DFT results

short-circuited capacitor of tetragonal P4mm PbZr₀.₅Ti₀.₅O₃(001) with Ir-terminated IrAl(001) electrodes, 17 cation planes thick, ending in (Zr,Ti)O2, ordered alloy, CsCl-type IrAl strained to fit the film, abrupt single-domain model, at the interface that the polarization points toward by r2SCAN+rVV10 (remark: not checked against measurements; the electrode is strained by up to 5.7%) → number of contacts per unit area between film Zr and electrode Ir atoms 12.6 per nm², d_min(Zr_film–Ir_electrode) 2.76 Å, average Zr(film)–Ir(electrode) contact distance 2.76 Å, number of contacts per unit area between film Zr and electrode Al atoms 3.1 per nm², d_min(Zr_film–Al_electrode) 3.35 Å, average Zr(film)–Al(electrode) contact distance 3.35 Å